First-principles data

Si(111):OH (1 ML OH on the top Si atoms) after substitution of 7.8 OH nm⁻² by F, removal of one surface atom as SiF2(g), 1.15 nm² surface cell by HSE06//r²SCAN+rVV10 (remark: not checked against measurements; an upper bound) => energy of removal at the most favourable site found, using surface ligands where any are needed 5.09 eV